Q: What does r2SCAN give for diffusion of the interstitial F along the (211) twin boundary in C11b WSi2 (remark: not checked against measurements; some host atoms leave their sites in the lowest form)?
A: The segregation energy relative to the same defect in bulk WSi2 (negative = favourable) is -3.11 eV.

Task: estimate the r2SCAN+rVV10 result for antipolar orthorhombic (Pbca) HfO2 doped with 12.5 cat.% Sc, charge-compensated by oxygen vacancies on 3.12% of the O sites (in-plane cell vectors of the polar phase's (111) plane scaled by 0% biaxial strain, own orientation of lowest energy, one special quasi-random Hf28Sc4O62 cell) (remark: not checked against measurements).
Answer: smallest of the three pseudocubic lattice parameters 5.024 Å, middle pseudocubic lattice parameter 5.054 Å and max(apc, bpc, cpc) 5.205 Å

Task: estimate the ωB97M-V/SMD//B3LYP-D4 result for the intermediate formed during Cd–Te scission of the CdTe model cluster Cd(OH)(H2O)2-TeH by aqueous HCl (3 further explicit waters, etchant at 1 mol/L, its parts already together, a path on which the metal first binds the new group; at this point: with the bond whole and a new group other than water on the metal).
Answer: Wiberg bond index of the Cd–Te bond to the leaving group 0.47, central Cd atomic charge (IAO) 1.37 e, intrinsic atomic orbital (IAO) charge of the departing tellurium -0.59 e and Wiberg bond index (WBI) for the new Cd-Cl bond 0.22

Task: estimate the PBEsol ΔSCF on r2SCAN+rVV10 geometries result for a C atom (in a molecule with no bond to the surface; bonded to O and 2 C; one of 2 alike) of intact adsorbed 2,2,6,6-tetramethyl-3,5-heptanedione (enol) on hydroxyl-terminated α-Al2O3(0001) at a bridging OH coverage of 15.3 nm⁻² (adsorbed at a surface density of 0.73 × 10¹⁴ per cm²) (remark: not checked against measurements; less sure, as electrons probably drifted into a level that the hole pulls down).
Answer: core-level C 1s binding-energy shift (relative to C bonded to O and 2 C in gaseous Hthd, a mean over 2 such atoms) -0.43 eV